DFT results

According to DFT (PBEsol), NiAu2CuSn2 [#71] (at a pressure of 4 GPa) has a frequency of the lowest Γ-point optical mode (negative values denote imaginary frequencies) of 55.65 cm⁻¹.

At the DFT (r2SCAN) level, SrCaNI [#186] shows a frequency of the lowest Γ-point optical mode (negative values denote imaginary frequencies) of 48.92 cm⁻¹, an average high-frequency dielectric constant of 5.105, a mean long-wavelength refractive index of 2.259 and a birefringence (n_e − n_o) of 0.005.

According to DFT (r2SCAN), SrMnRuP2 [#119] (remark: not the ground state; doubtful: it relaxed to a cell whose proportions differ from the given one's by over 8%) has a frequency of the lowest Γ-point optical mode (negative values denote imaginary frequencies) of 100.0 cm⁻¹.

At the DFT (PBEsol) level, BaSiTeO6 [#188] shows a frequency of the lowest Γ-point optical mode (negative values denote imaginary frequencies) of 59.69 cm⁻¹, an average high-frequency dielectric constant of 3.479, a mean long-wavelength refractive index of 1.865 and a birefringence (n_e − n_o) of -0.120.